{"compound": "LiInGe2O6", "space_group": "C2/c", "method": "Kwant, on bands from HSE06 with spin-orbit coupling", "remark": "or more, for an indirect gap, without phonons", "tunnelling resistance at zero bias [log₁₀ of Ω cm²]": 5}